Simulation summary

- CdMgTe2 (R3m): DFT (r2SCAN) softest optical mode frequency at q = 0 (negative if unstable) 34.84 cm^-1
- NaCl-type strontium monotelluride, (001) in-plane biaxial strain of -1.6%: MACE-MPA-0 (machine-learned potential) softest optical mode frequency at q = 0 (negative if unstable) 103.6 cm^-1